DFT results

1. GaPO$_4$ [C222$_1$, no. 20], uniaxial strain ∥ [010]: +1.6%: SevenNet-0 (machine-learned potential) energy relative to the unstrained cell 0.408 meV/atom, uniaxial stress, positive in tension 0.540 GPa
2. ordered Ga$_{0.6}$Al$_{0.4}$P$_{0.4}$Sb$_{0.6}$ [Imm2, no. 44]: GGA-PBEsol computed band gap 0.32 eV
3. TiO$_2$ [P4$_2$/nmc, no. 137]: SevenNet-l3i5+D3(BJ) (machine-learned potential) (remark: doubtful: the cell is unstable against strain in DFT) elastic constant C11 262.9 GPa, elastic constant C12 331.8 GPa, elastic constant C13 84.79 GPa, elastic constant C33 184.6 GPa, elastic constant C44 -143.6 GPa
4. Ti3PtSi4 [P21/m]: GGA-PBE shortest distance from Ti to its first shell of neighbours 2.504 Å, longest distance from Ti to its first shell of neighbours 2.885 Å
5. BiRuO3 [R3c]: GGA-PBE density of states within about 0.2 eV of the Fermi level 0.706 states/eV per atom
6. Al$_2$InN$_3$ [Immm, no. 71], lattice parameters set to Sc$_2$InN$_3$ values: GGA-PBEsol computed smallest direct gap 0.995 eV
7. CoZnO2 [P3m1], -2.4% biaxial strain in the (0001) plane: GGA-PBEsol lattice constant a 3.110 Å, lattice constant c 16.07 Å, density 5.786 g/cm³, mean distance to the nearest neighbour 1.935 Å, shortest distance from Co to its first shell of neighbours 1.905 Å, longest distance from Co to its first shell of neighbours 1.953 Å
8. GaAl$_2$Sb$_3$ [P3m1, no. 156], under 4 GPa pressure: GGA-PBE volume 28.2 Å³ per atom
9. AlB$_2$N$_3$ [Cm, no. 8]: rev-vdW-DF2 volume 9.0 Å³ per atom
10. MoTiMn2O7 [No. 8]: GGA-PBEsol volume 13.0 Å³ per atom
11. ordered Zr$_{0.5}$Ti$_{0.5}$S$_2$ [P$\bar{4}$m2, no. 115]: r²SCAN computed smallest direct gap 0.571 eV
12. ScCu$_2$ [I4/mmm, no. 139], under 5 GPa pressure: PET-OMAD-S (machine-learned potential) volume 13.9 Å³ per atom
13. delta-TiN, uniaxial strain ∥ [001]: +1.5%: DFT-LDA density of states within about 0.2 eV of the Fermi level 0.397 states/eV per atom, mean Fermi velocity 7.391 10⁵ m/s, energy relative to the unstrained cell 4.123 meV/atom, uniaxial stress, positive in tension 9.361 GPa
14. α-AlF$_3$ [R$\bar{3}$c, no. 167]: HSE computed band gap 9.94 eV [expt.: band gap = 11.0 eV (approximate value)]
15. ordered Ge$_{0.5}$Si$_2$Sn$_{0.5}$C$_2$ [P3m1, no. 156]: AM05 density of states within about 0.2 eV of the Fermi level 0.129 states/eV per atom
16. ordered WS$_{0.25}$Se$_{1.75}$ [P3m1, no. 156], (0001) plane strained biaxially by +2.4%: GFN1-xTB (tight binding) volume 19.3 Å³ per atom